| formula | space group | system | theory | result |
|---|---|---|---|---|
| Pt3InC | Pm-3m | - | HSE06 | wavenumber of the lowest-lying optical phonon at the Brillouin zone centre (negative if imaginary) -56.51 cm-1 |
| Ru3Zr5 | P4/mmm, tetragonal | -2.25% uniaxial deformation along [110], cell otherwise fixed | r2SCAN | wavenumber of the lowest-lying optical phonon at the Brillouin zone centre (negative if imaginary) 62.84 cm-1 |
| LaO4V | I41/a, tetragonal | - | PBEsol | wavenumber of the lowest-lying optical phonon at the Brillouin zone centre (negative if imaginary) 104.1 cm-1; direction-averaged lattice contribution to the thermal conductivity at room temperature 4.685 W/(m K); lattice thermal conductivity perpendicular to the c axis at room temperature 5.037 W/(m K); c-axis phonon thermal conductivity κ_ph at room temperature 3.981 W/(m K); average κ_L at room temperature (isotopically pure) 4.688 W/(m K) |
| NiAgCu2 | P2/m | - | PBEsol | wavenumber of the lowest-lying optical phonon at the Brillouin zone centre (negative if imaginary) 82.39 cm-1; electron-phonon interaction constant lambda 0.105; electronic mean free path ℓ at room temperature 27.15 nm |
| double perovskite La2NaO6Ta | - | [010]–[100] shear strain: +2.25% | CHGNet 0.3.0 (machine-learned potential) | wavenumber of the lowest-lying optical phonon at the Brillouin zone centre (negative if imaginary) 45.40 cm-1 |
| double perovskite Ba2NbO6Sc | - | P = 16 GPa | PBEsol | wavenumber of the lowest-lying optical phonon at the Brillouin zone centre (negative if imaginary) 55.80 cm-1 |
| GePdSiTi | Pmn21, orthorhombic | - | PET-MAD-S 1.6 (machine-learned potential) | wavenumber of the lowest-lying optical phonon at the Brillouin zone centre (negative if imaginary) 102.9 cm-1 |
| LiRh2Zr | P4/mmm, tetragonal | - | HSE06 | wavenumber of the lowest-lying optical phonon at the Brillouin zone centre (negative if imaginary) 129.3 cm-1 |
| BrSSc | C2/m, monoclinic | - | LDA | wavenumber of the lowest-lying optical phonon at the Brillouin zone centre (negative if imaginary) 38.67 cm-1 |
| C15 Laves phase TaV2 | - | -0.8% equibiaxial strain in (111) | HISS | wavenumber of the lowest-lying optical phonon at the Brillouin zone centre (negative if imaginary) -57.49 cm-1 |
| ordered Cd0.5Hg0.5Se0.75Te0.25 | R3m, rhombohedral | - | r2SCAN | wavenumber of the lowest-lying optical phonon at the Brillouin zone centre (negative if imaginary) 17.94 cm-1 |
| In2SY2 | R-3m, rhombohedral | under biaxial strain of +2% in the (0001) plane, other dimensions fixed | r2SCAN | wavenumber of the lowest-lying optical phonon at the Brillouin zone centre (negative if imaginary) 47.78 cm-1 |